compound; case; method; remark; result
amorphous In-Zn oxide (In:Zn = 1:1); "Zn atom (bonded to 4 O; 3.48 Å from the defect) at interstitial H (charge -1; as a hydroxyl; nearest metals In at 2.6 Å, Zn at 2.6 Å, In at 2.6 Å, In at 2.9 Å and Zn at 2.9 Å)"; HSE06 on r2SCAN geometries; "such values missed their lab check; a learned potential made the glass; metals trap two of the electrons, and in HSE06 such forms are almost never as stable as charge +1; includes a lasting rearrangement of the glass"; C_Q(⁶⁷Zn) 21.3 MHz
α-cristobalite SiO2(101) slab bearing 4.9 single silanols (≡Si-OH) per square nanometer of surface; "band of the rock of CH3 bonded to Si (the highest in wavenumber of 3 such; 3 modes per cell) at the reacting site before the step O-SiMe3* + InMe3 → O-InMe2* + SiMe4 (earlier: SiMe3(NMe2) binds at O-H and loses NMe2 as HNMe2), simulation cell of 1.6 nm²"; rev-vdW-DF2; not checked against measurements; IR band intensity per simulation cell (electric field along the surface normal) 37 km/mol
pristine (0001) facet of alpha-Al2O3; "band of the Al-O stretch of O bonded to three Al and Hf (mixed with the antisymmetric Al-O stretch of O bonded to three Al and Hf; Hf-O stretch of O bonded to three Al and Hf; one mode per cell) at the reacting site after the step HfCl4 → HfCl3* + Cl*, simulation cell of 1.4 nm²"; DFT-PBEsol; "such values missed their lab check in r2SCAN+rVV10; other bonds also changed, which the equation doesn't show; the product may have lower forms"; harmonic wavenumber 743 1/cm
clean monoclinic ZrO2(-111) surface; "F atom (bonded to Si, and to Zr of the surface; F-Si 1.67 Å, F-surface Zr 2.35 Å) of intact adsorbed SiF4, surface coverage 0.75 nm⁻²"; r2SCAN on r2SCAN+rVV10 geometries; at best metastable, as a reacted form is lower; "Bader charge on F in the ground state -0.84 e; q_Bader(F) with the core hole (hole charge included) -0.04 e; increase in the adsorbate's Bader electron population with the core hole (an overestimate of the charge transfer) 0.16"